crystal & symmetry & functional & result \\
\hline
V2Ir3Pt & No. 65 & r2SCAN & magnitude of ms(V) with SOC 0.83 Bohr magnetons; spin contribution to the total magnetic moment with SOC 1.44 μB per formula unit \\
La5CoRe3O16 & No. 2 & r²SCAN+U & electron effective mass 10.00 m0 \\
PtRuO4 & Cmmm & r2SCAN & electric field gradient Vzz at Ru 14.5 ×10²¹ V/m²; EFG asymmetry parameter η at the Ru site 0.15; magnitude of the Ru quadrupole coupling constant 161 MHz; maximum ruthenium nuclear quadrupole resonance (NQR) frequency 48.1 MHz \\
Co4Rh3 & I4/mmm & r2SCAN & Co 3d partial density of states at the Fermi level per eV per Co atom 0.79; Rh 4d partial density of states at the Fermi level per eV per Rh atom 0.90 \\